Calculated properties

RhRu (R-3m, no. 166) / DFT (PBE) / density of states within about 0.4 eV of the Fermi level: 1.079 states/eV per atom
Ba2CaZr3O9 (Amm2) / DFT (PBEsol) / volume: 14.4 Å³ per atom
ordered GaSb0.75P0.25 (P-43m, no. 215) / LAK / formation energy: -0.30 eV per atom
In6Te2Se3S (Cm), sheet, 1 layer / revPBE+D3(BJ) / calculated band gap: 1.61 eV